Task: estimate the PBEsol+DMFT result for Nb₃AsN (space group Pm-3m, no. 221).
Answer: largest lasting moment of a d shell in the paramagnet 0.052 μB, largest instantaneous moment of a d shell 1.672 μB and mass enhancement of the quasiparticles 1.101

Task: estimate the r²SCAN result for Sr2RuGa (space group R3m) (+1.5% biaxial strain in the (0001) plane, other dimensions held).
Answer: lowest optical phonon at the zone centre (negative if imaginary) 70.88 cm⁻¹

Task: estimate the HSE result for Ba₃SrHf₂S₈ (space group C2, no. 5).
Answer: bulk modulus 30 GPa

Task: estimate the r²SCAN result for ordered InP₀.₇₅Sb₀.₂₅ (space group Amm2, no. 38) (+1.5% biaxial strain in the (100) plane, other dimensions held) (remark: without LO-TO splitting).
Answer: highest zone-center phonon frequency 295 cm⁻¹

Task: estimate the r²SCAN result for AlB₂PAs₂ (space group Imm2, no. 44) (+2.4% uniaxial strain along [010]).
Answer: longest distance from Al to its first shell of neighbours 2.455 Å and mean transverse strain -0.445 %

Q: What does PBE0 give for α-cristobalite GeO₂ (space group P4₁2₁2, no. 92) (+1% biaxial strain in the (110) plane)?
A: The calculated band gap is 6.2 eV.
As measured, unstrained GeO2 (amorphous) has an optical gap of 5.63 eV.

Task: estimate the HSE06+D3(BJ) result for HRhSe₂ (space group Pmn2₁, no. 31) (on the lattice of HRhS2).
Answer: lowest optical phonon at the zone centre (negative if imaginary) 77.22 cm⁻¹

Task: estimate the HSEsol result for Ni₂CuIn (space group P4/mmm, no. 123).
Answer: density of states within about 0.2 eV of the Fermi level 0.238 states/eV per atom and mean Fermi velocity 6.631 10⁵ m/s

Task: estimate the GGA-PBEsol result for Cr₂W (space group Fmmm, no. 69).
Answer: density of states within about 0.4 eV of the Fermi level 0.724 states/eV per atom and highest zone-centre vibration of the computed cell 347.4 cm⁻¹

Task: estimate the PET-OMat-S (machine-learned potential) result for MgCdZn₃S₅ (space group R3m, no. 160) (-1% biaxial strain in the (0001) plane).
Answer: volume 22 Å³ per atom

Task: estimate the GGA-PBEsol result for Nb3AlC (space group Pm-3m).
Answer: lowest optical phonon at the zone centre (negative if imaginary) 169.0 cm⁻¹

Task: estimate the GGA-PBEsol result for ordered Ca₂Si₀.₅Ge₀.₅ (space group R-3m, no. 166).
Answer: mean electron effective mass 0.37 electron masses

Q: What does r²SCAN give for K₂ThCu₂S₄ (space group C2/m, no. 12) (remark: doubtful)?
A: The mean electronic relative permittivity is 5.331 and the long-wavelength refractive index (mean over directions) is 2.309.

Task: estimate the HISS result for TiV₂TaC₄ (space group R3m, no. 160).
Answer: volume 9 Å³ per atom

Task: estimate the GGA-PBEsol result for SrAg₂PbCl₆ (space group R-3, no. 148) (+1.5% uniaxial strain along [1-100], other dimensions held) (remark: without LO-TO splitting).
Answer: highest zone-center phonon frequency 223 cm⁻¹

Task: estimate the PET-MAD-S 1.6 (machine-learned potential) result for Zn4Se3S (space group P-43m).
Answer: mean lattice thermal conductivity at 300 K 18.61 W/(m K) and mean lattice thermal conductivity at 300 K with a single isotope of each element 19.50 W/(m K)

Q: What does GGA-PBEsol give for MgZn₃S₂Te₂ (space group C2, no. 5) (-1.6% uniaxial strain along [100])?
A: The lowest optical phonon at the zone centre (negative if imaginary) is 63.96 cm⁻¹.

Task: estimate the DFT-LDA result for Sc3Zn2Ga (space group P-3m1).
Answer: formation energy -0.5 eV per atom

Q: What does MS0 give for PtAuAg₂ (space group P4mm, no. 99)?
A: The volume is 16 Å³ per atom.

Task: estimate the rSCAN result for ZnAgGaTe₃ (space group Cm, no. 8).
Answer: mean electron effective mass 0.08 electron masses

Task: estimate the DFT-LDA result for CaMgK₂I₆ (space group Pm, no. 6).
Answer: hole mass (harmonic mean over directions) 1.110 m_e

Q: What does rev-vdW-DF2 give for HfZrIn (space group P4/nmm, no. 129)?
A: The volume is 23 Å³ per atom.

Task: estimate the HSEsol+SOC result for Ba2SrZn (space group P4mm).
Answer: density of states within about 0.2 eV of the Fermi level 1.036 states/eV per atom and mean Fermi velocity 2.950 10⁵ m/s

Task: estimate the optB88-vdW result for Mg₄TaNbN₆ (space group Cm, no. 8) (+2.4% biaxial strain in the (100) plane, other dimensions held).
Answer: calculated band gap 2.8 eV

Task: estimate the r²SCAN result for CdSiBi₂ (space group I-42d, no. 122) (+1% uniaxial strain along [100]) (remark: without LO-TO splitting).
Answer: highest zone-center phonon frequency 296 cm⁻¹

Q: What does r²SCAN+rVV10 give for InAsO₄ (space group I4₁/a, no. 88)?
A: The volume is 11 Å³ per atom.

Task: estimate the r²SCAN result for Ti₃Ir₂Pt (space group P4/mmm, no. 123) (+2.4% biaxial strain in the (001) plane).
Answer: calculated band gap 0.0 eV

Q: What does rVV10 give for Ta₂WSnTe₈ (space group P3m1, no. 156)?
A: The formation energy is -0.1 eV per atom.

Q: What does r²SCAN give for half-Heusler HfPtGe (+3.6% uniaxial strain along [001], other dimensions held)?
A: The calculated smallest direct gap is 1.145 eV.

Task: estimate the PET-MAD-S 1.6 (machine-learned potential) result for zinc-blende MgSe.
Answer: volume 26 Å³ per atom

Task: estimate the HSE result for Ga₃InP₃Sb (space group Amm2, no. 38).
Answer: calculated smallest direct gap 1.022 eV and hole mass (harmonic mean over directions) 0.170 m_e

Q: What does GGA-PBEsol give for Mg2Be4S3Se3 (space group P3m1) (remark: without LO-TO splitting)?
A: The highest zone-center phonon frequency is 626 cm⁻¹.